DFT results

- Sn₈AuNi (C222, no. 21), -1.5% uniaxial strain along [010]: MACE-MPA-0 (machine-learned potential) energy relative to the unstrained structure 0.995 meV/atom, σ_uniaxial (tensile > 0) -0.856 GPa
- GeGaSbTe4, sheet, +1.2% biaxial strain in its plane: PET-OMAD-S (machine-learned potential) energy relative to the unstrained structure 1.622 meV/atom, avg. in-plane σ_2D (tension > 0) 1.016 N/m
- quartz (silicon dioxide) (P3₂21, no. 154), -1.5% biaxial strain in the (11-20) plane: PET-MAD-S 1.6 (machine-learned potential) energy relative to the unstrained structure 1.812 meV/atom, mean in-plane stress σ_∥ (positive = tensile) -1.536 GPa
- SnSi₅ (C2/m, no. 12), +3% biaxial strain in the (100) plane, other dimensions held: PET-MAD-S 1.6 (machine-learned potential) energy relative to the unstrained structure 21.79 meV/atom, mean in-plane stress σ_∥ (positive = tensile) 4.930 GPa
- Cu2Sb-type manganese aluminum germanide (P4/nmm, no. 129), -2% uniaxial strain along [001]: PET-OMat-S (machine-learned potential) energy relative to the unstrained structure 3.970 meV/atom, σ_uniaxial (tensile > 0) -4.322 GPa
- ordered Zr₀.₅Hf₀.₅O₂ (P4̄m2, no. 115), +1% biaxial strain in the (001) plane: AM05 energy relative to the unstrained structure 3.715 meV/atom, mean in-plane stress σ_∥ (positive = tensile) 5.587 GPa
- thallium monotelluride (I4/mcm, no. 140), +2% biaxial strain in the (100) plane: MACE-MPA-0 (machine-learned potential) energy relative to the unstrained structure 2.839 meV/atom, mean in-plane stress σ_∥ (positive = tensile) 0.613 GPa
- 19H-silicon carbide, +1% biaxial strain in the (10-10) plane: GGA-PBE energy relative to the unstrained structure 2.953 meV/atom, mean in-plane stress σ_∥ (positive = tensile) 5.168 GPa
- AlGa₂YN₄ (Pm, no. 6), -0.8% uniaxial strain along [100]: GGA-PBEsol energy relative to the unstrained structure 0.466 meV/atom, σ_uniaxial (tensile > 0) -1.396 GPa
- calcium cyanamide (R3̄m, no. 166), +1% biaxial strain in the (0001) plane, other dimensions held: SevenNet-0 (machine-learned potential) energy relative to the unstrained structure 1.254 meV/atom, mean in-plane stress σ_∥ (positive = tensile) 1.306 GPa
- ZnMgSiO₄ (Imma, no. 74), +2.4% uniaxial strain along [001], other dimensions held: GGA-PBEsol energy relative to the unstrained structure 4.572 meV/atom, σ_uniaxial (tensile > 0) 6.586 GPa
- ordered Hf₀.₅Zr₀.₂₅Ti₀.₂₅NBr, two-dimensional (2D) nanosheet, +1.5% biaxial strain in its plane: PET-OMat-S+D3(BJ) (machine-learned potential) energy relative to the unstrained structure 5.909 meV/atom, avg. in-plane σ_2D (tension > 0) 2.570 N/m
- ordered BaHf₀.₅Zr₀.₂₅Ti₀.₂₅O₃ (I4mm, no. 107), -0.5% uniaxial strain along [100]: PET-OMAD-S (machine-learned potential) (remark: doubtful) energy relative to the unstrained structure 0.314 meV/atom, σ_uniaxial (tensile > 0) -1.393 GPa
- ordered Na₀.₅Li₀.₅MnS₂ (Pmm2, no. 25), +1% biaxial strain in the (001) plane, other dimensions held: SevenNet-l3i5 (machine-learned potential) (remark: not the ground state) energy relative to the unstrained structure 1.291 meV/atom, mean in-plane stress σ_∥ (positive = tensile) 1.148 GPa
- HfSiC2 (P63mc), +1.5% uniaxial strain along [11-20]: CHGNet 0.3.0 (machine-learned potential) energy relative to the unstrained structure 1.253 meV/atom, σ_uniaxial (tensile > 0) 2.149 GPa
- Ge₂PbC₃, two-dimensional (2D) nanosheet, +2.4% biaxial strain in its plane: PET-MAD-S 1.6 (machine-learned potential) energy relative to the unstrained structure 15.65 meV/atom, avg. in-plane σ_2D (tension > 0) 7.653 N/m
- NiAs-type molybdenum mononitride, +4.5% shear strain between [11-20] and [0001]: PET-OMat-S (machine-learned potential) energy relative to the unstrained structure 17.73 meV/atom, shear stress 12.35 GPa
- Ni₆PtMn (Fm3̄m, no. 225), +2.4% biaxial strain in the (111) plane, other dimensions held: SevenNet-0 (machine-learned potential) energy relative to the unstrained structure 17.45 meV/atom, mean in-plane stress σ_∥ (positive = tensile) 9.418 GPa
- NiAs-type SnCu (P63/mmc), +2.25% uniaxial strain along [0001], other dimensions held: GGA-PBE (remark: doubtful) energy relative to the unstrained structure 4.135 meV/atom
- PtCo₂Fe (P2/m, no. 10), +2.25% shear strain between [010] and [100]: EAM (force field) energy relative to the unstrained structure 1.308 meV/atom, shear stress 1.567 GPa
- ordered ZnS₀.₅Se₀.₅ (P6₃mc, no. 186), +3% biaxial strain in the (0001) plane, other dimensions held: Stillinger-Weber (force field) energy relative to the unstrained structure 20.41 meV/atom, mean in-plane stress σ_∥ (positive = tensile) 4.901 GPa
- GeBi₃SbTe₇ (P3m1, no. 156), +2.4% biaxial strain in the (0001) plane: rev-vdW-DF2 energy relative to the unstrained structure 7.457 meV/atom, mean in-plane stress σ_∥ (positive = tensile) 1.478 GPa
- Zn2STe (P3m1), +2.25% shear strain between [1-100] and [11-20]: PET-OMAD-S (machine-learned potential) energy relative to the unstrained structure 0.978 meV/atom, shear stress 0.590 GPa
- AlB2-type molybdenum diboride, -3% biaxial strain in the (0001) plane, other dimensions held: PET-OMAD-S (machine-learned potential) energy relative to the unstrained structure 32.16 meV/atom, mean in-plane stress σ_∥ (positive = tensile) -21.89 GPa